cubic Zn<sub>4</sub>OSe<sub>3</sub> in P-43m | full matrix elements in PBEsol, on HSE06's bands | electron mobility calculated with full electron–phonon matrix elements 1000 cm²/Vs
Pt2In3 in P-3m1 | r2SCAN+rVV10 | total magnetic moment per atom 0.00 μ_B/atom
orthorhombic Sr<sub>2</sub>Ir<sub>2</sub>Sn in Immm, element: Sn | r2SCAN+rVV10, calibrated | ¹¹⁹Sn isomer shift 1.69 mm/s
Hg4BeSe5 in I-4, start: HSE06 | GW (G0W0 from HSE06) | theoretical bandgap energy 0.81 eV
rhombohedral AlSiTe in R-3m | HSE | formation energy -0.33 eV/atom
tetragonal AgCuCdSiSe<sub>4</sub> in I-4 | r²SCAN | high-frequency relative permittivity 8.09 | lowest optical phonon frequency at Γ 35 1/cm | ω<sub>max</sub>(Γ) with LO–TO splitting 414 1/cm | inverse effective dielectric constant (1/ε<sub>∞</sub> − 1/ε_0) 0.0337
antifluorite lithium telluride in Fm-3m | r2SCAN+rVV10 | bulk modulus B 28 GPa
rhombohedral Ca<sub>2</sub>Rh<sub>3</sub>Al in R-3m | r²SCAN | formation energy -0.65 eV/atom
ScGaN2 in Pmc21 | Boltzmann equation in the hybrid HSE06 | relative coherence contribution to the lattice thermal conductivity at 300 K (BTE, HSE06) 0.00 % | HSE06 Boltzmann-transport lattice thermal conductivity anisotropy (highest/lowest direction) at 300 K 1.36 | smallest eigenvalue of κ<sub>lat</sub> (HSE06, phonon BTE, T = 300 K) 37.00 W/mK | HSE06 mean relative line width of the phonon modes at 300 K from the Peierls-Boltzmann equation 0.70 % | Tr(κ<sub>ph</sub>)/3 at 300 K at the HSE06 level 45.8 W/mK
monoclinic InGaTe<sub>3</sub>(11-1) slab in Cc | GGA-PBEsol (remark: perhaps lowered by a distortion) | surface energy γ 0.37 J m-2
cubic NaInSe<sub>2</sub> in Fd-3m | r2SCAN, of the electrons alone, at long wavelengths | birefringence Δn 0.000 | index of refraction 2.580
trigonal PtTe<sub>5</sub>(0001) slab in P-3m1 | r²SCAN | surface energy γ 0.06 J m-2
Zr3Se4 in Cmmm | r2SCAN, from the Fermi surface | mean free-carrier plasma frequency ω<sub>pl</sub> 4.35 eV
monoclinic KNaTiO<sub>3</sub> in C2/c | the Bethe-Salpeter equation for an X-ray absorption spectrum (on r2SCAN's bands) (remark: at one of O's 2 sites) | σ<sub>abs</sub> at the first O K-edge XAS peak (BSE) 1.83 Mb
tetragonal Ga<sub>4</sub>SiSb<sub>2</sub>Te in I-42m | r2SCAN+rVV10 | a-axis lattice thermal conductivity at 300 K (r2SCAN, phonon BTE) 13.92 W/mK | κ<sub>L</sub> along b at 300 K (r2SCAN, phonon BTE) 13.92 W/mK | c-axis phonon thermal conductivity κ<sub>ph</sub> at T = 300 K (Boltzmann transport equation, r²SCAN meta-GGA) 11.92 W/mK | Λ at κ<sub>cum</sub>/κ<sub>L</sub> = 0.5 (r2SCAN phonon BTE, 300 K) 131.9 nm | κ<sub>L</sub> (avg., isotopically pure, 300 K, r2SCAN-BTE) 13.58 W/mK | four-phonon scattering fraction for heat-carrying modes at 300 K from the Boltzmann transport equation with r2SCAN 11.9 %
ScNiCu in Cmcm | r²SCAN | phonon-limited electrical resistivity at 300 K in the lowest-resistivity direction 17.55 uOhm cm
Ag2AsSe3 in Imm2, (100) surface | r²SCAN | surface energy γ 0.23 J m-2
clinopyroxene CaMnSi<sub>2</sub>O<sub>6</sub>(110) slab | r2SCAN+U | surface energy γ 0.85 J m-2
Ag3AsS4 in Pmn21 | r²SCAN | high-frequency dielectric constant ε<sub>∞</sub> (r2SCAN) 7.56
SmZnPO in R-3m | Boltzmann equation in the hybrid HSE06 | relative coherence contribution to the lattice thermal conductivity at 300 K (BTE, HSE06) 1.79 % | HSE06 Boltzmann-transport lattice thermal conductivity anisotropy (highest/lowest direction) at 300 K 1.80 | smallest eigenvalue of κ<sub>lat</sub> (HSE06, phonon BTE, T = 300 K) 5.47 W/mK | HSE06 mean relative line width of the phonon modes at 300 K from the Peierls-Boltzmann equation 1.94 % | Tr(κ<sub>ph</sub>)/3 at 300 K at the HSE06 level 8.39 W/mK
cubic BiRhTe in P2<sub>1</sub>3 | Boltzmann equation in r2SCAN+rVV10 | relative coherence contribution to the lattice thermal conductivity at 300 K (BTE, r2SCAN) 0.66 % | r2SCAN Boltzmann-transport lattice thermal conductivity anisotropy (highest/lowest direction) at 300 K 1.00 | minimum over directions of the lattice thermal conductivity κ<sub>l</sub> at 300 K from r2SCAN Boltzmann transport 10.92 W/mK | mean fractional phonon linewidth at T = 300 K from r²SCAN Boltzmann transport calculations 0.35 % | average κ<sub>L</sub> at 300 K (BTE, r2SCAN) 10.92 W/mK
wurtzite magnesium telluride in P6<sub>3</sub>mc | Boltzmann equation in r2SCAN | relative coherence contribution to the lattice thermal conductivity at 300 K (BTE, r2SCAN) 0.18 % | r2SCAN Boltzmann-transport lattice thermal conductivity anisotropy (highest/lowest direction) at 300 K 1.21 | minimum over directions of the lattice thermal conductivity κ<sub>l</sub> at 300 K from r2SCAN Boltzmann transport 15.18 W/mK | mean fractional phonon linewidth at T = 300 K from r²SCAN Boltzmann transport calculations 0.87 % | Tr(κ<sub>L</sub>)/3 (r2SCAN, T = 300 K) 16.3 W/mK
orthorhombic SrCd<sub>2</sub>O<sub>3</sub> in Cmcm | r²SCAN | theoretical bandgap energy 1.07 eV
orthorhombic Cu<sub>6</sub>SnGe in Pmm2 | r²SCAN | width of the photon-energy interval showing hyperbolic behaviour 0.00 eV | chroma in the L*a*b* color space 5 | L* 79 | a* (+ red, − green) -3 | b* -4 | lowest plasma energy E<sub>p</sub> over electric-field directions 6.48 eV
rhombohedral HgCdTeSe(01-15) slab in R3m | r2SCAN+rVV10 | surface energy γ 0.42 J m-2
monoclinic zinc oxalate in P2<sub>1</sub>/c | r²SCAN | theoretical density 3.50 g/cm^3 | decomposition energy ΔE<sub>d</sub> (compound minus competing phases) 81 meV/atom | energy of cohesion 5.34 eV/atom
V5Ge2B in I4/mcm | r2SCAN, from the optical spectrum | Drude plasma energy ħω_p 2.65 eV
orthorhombic CuAsTe in Pnma | r2SCAN+rVV10 | formation energy -0.05 eV/atom
D023 zirconium trialuminide | r²SCAN | bulk modulus B 110 GPa
Y2Te3 in Fddd | r2SCAN+rVV10 | a-axis lattice thermal conductivity at 300 K (r2SCAN, phonon BTE) 2.82 W/mK | κ<sub>L</sub> along b at 300 K (r2SCAN, phonon BTE) 3.12 W/mK | c-axis phonon thermal conductivity κ<sub>ph</sub> at T = 300 K (Boltzmann transport equation, r²SCAN meta-GGA) 2.76 W/mK | Λ at κ<sub>cum</sub>/κ<sub>L</sub> = 0.5 (r2SCAN phonon BTE, 300 K) 73.6 nm | κ<sub>L</sub> (avg., isotopically pure, 300 K, r2SCAN-BTE) 2.93 W/mK | four-phonon scattering fraction for heat-carrying modes at 300 K from the Boltzmann transport equation with r2SCAN 5.1 %
orthorhombic K<sub>2</sub>AgNbS<sub>4</sub> in Fddd | r²SCAN | theoretical density 3.02 g/cm^3 | decomposition energy ΔE<sub>d</sub> (compound minus competing phases) -2 meV/atom | energy of cohesion 4.02 eV/atom
orthorhombic Sr<sub>3</sub>Al<sub>2</sub>N<sub>4</sub> in Pnna | HSE06, with r2SCAN's spin-orbit correction | theoretical absorber energy bandgap (E<sub>g</sub>) in the photodiode 3.01 eV